4H-SiC (P63mc), Cl on C's site, 4H polytype, charge 0, spin 1/2, on the hexagonal site of C, about Cs symmetry by HSE06 -> net spin magnetization summed over all C sites 0.31 electrons, net spin magnetization summed over all Cl sites 0.02 electrons, net spin magnetization summed over all Si sites 0.68 electrons